Calculated properties

- Ni5Sb (Cmmm): DFT (PBEsol) cell volume per atom 11.7 Å³/atom
- orthorhombic CsRbLi₂Zn₂O₄ (#21): r2SCAN+D3(BJ)-ATM cell volume per atom 14.4 Å³/atom